{"formula": "Co", "sg": "P63/mmc", "case": "step along [-12-10] on the (10-10) surface, unreconstructed, terrace ending in a close pair of planes, one layer high, from the vicinal (40-41) surface with terraces 15.8 Å wide, lowest-energy edge termination in PBEsol, whose least coordinated atom is Co with 8 neighbours", "xc": "DFT (PBEsol)", "remark": "such dipoles came out smaller than the few measured ones", "dipole moment per step-edge period μ_step (positive for a work function decrease) [D]": -0.022}